First-principles data

AgPS<sub>3</sub> (space group C2/m) | r2SCAN | mass per unit volume: 3.50 g/cc | ΔE vs. competing phases: 6 meV atom⁻¹ | cohesive energy per atom: 3.26 eV per atom
Ta<sub>2</sub>NiTe<sub>3</sub> (space group C2/m) | r2SCAN+rVV10 | lowest intraband plasma frequency over all polarization directions: 0.94 eV | free-carrier plasma frequency along the direction where it is highest: 2.44 eV | r.m.s. velocity on the Fermi surface: 2.29 10⁵ m/s | ρλ: 41.2 10⁻¹⁶ Ω m² | resistivity times electron mean free path along the axis where the product is smallest: 20.7 10⁻¹⁶ Ω m² | ρλ figure of merit along the least favorable axis: 123.6 10⁻¹⁶ Ω m²